According to r²SCAN on HSE06 geometries, O_N in h-BN (at the measured lattice, charge 0, spin 1/2, about Cs symmetry, nucleus: N with 3 B at 1.43 to 1.46 Å, 2.91 Å from the atom with the most spin, mean of 2 alike) (remark: in a test radical the isotropic part was over 25% off the all-electron value) has an isotropic ¹⁴N hyperfine coupling a of 0.79 MHz and an axial ¹⁴N hyperfine coupling b (A∥ = a + 2b) of 0.12 MHz. At the r²SCAN+rVV10 level, Sc-doped rutile TiO2 with 2 Sc replacing Ti and 1 O vacancy per 12 formula units (min-energy config. found, stress = 0, SG Pm) (remark: not checked against measurements; the rutile cell can't hold a distortion that may lower it) shows an effective coordination number of Ti of 5.4, a largest displacement of Ti from its ideal site of 0.37 Å and a largest displacement of O from its ideal site of 0.19 Å. At the ωB97X-D3(BJ) level, the gas-phase silylation TiCpCl3 + Si2H6 → Ti(SiH3)CpCl2 + SiH3Cl shows an activation entropy at 298 K and 1 bar (from separated reactants, singlet path) of -199.4 J/(mol K) and a zero-point contribution to the activation enthalpy (from separated reactants, singlet path) of 7.5 kJ/mol. At the HISS level, oxygen interstitial (O_i) in amorphous Ga-Zn oxide with Ga:Zn = 5:1 (site relaxing to a peroxide at q = 0, d(O–Ga) = 2.06, 2.07 Å on the first O and 1.93, 2.06 Å on the second, EF = E_CBM, μ_O = ½E(O2)) (remark: a learned potential made the glass; not checked against measurements, and a related check on crystals missed; one site in one model) shows a formation energy (charge 0) of 0.72 eV and a formation energy (charge -2) of -3.46 eV. At the PBEsol level, the Σ13 (320)[001] symmetric tilt grain boundary in diamond-cubic Si (remark: not checked against measurements) shows a work of separation of 2.52 J/m². According to r2SCAN, the N dopant at the O site of amorphous In-Zn-O with cation ratio In:Zn = 2:1 (charge 0, with N bonded to Zn at 2.09 Å, In at 2.18 Å, In at 2.20 Å, In at 2.21 Å) (remark: a learned potential made the glass) has a Bader charge of that N of -1.22 e. At the transition-state theory on r²SCAN+rVV10 level, an isolated Au adatom at the A-type step (square microfacet) of Al(111) (remark: this method missed its lab check on barriers; only a scale, as the barrier is under 3 kT) shows a rate per path of hopping on the terrace (400 °C) of 1.3e+11 s⁻¹. At the LAK on r²SCAN geometries level, an O atom (bonded to 4 Zn; 3.81 Å from the defect) at interstitial H (charge -1; as a hydroxyl; nearest metals Ga at 2.3 Å, Zn at 2.4 Å, Ga at 2.7 Å, Ga at 2.8 Å and Zn at 2.9 Å) in amorphous gallium zinc oxide with an atomic Ga:Zn ratio of 1:2 (remark: such values missed their lab check; a learned potential made the glass; metals trap two of the electrons, and in HSE06 such forms are almost never as stable as charge +1) shows a quadrupole coupling C_Q of ¹⁷O of -2.59 MHz.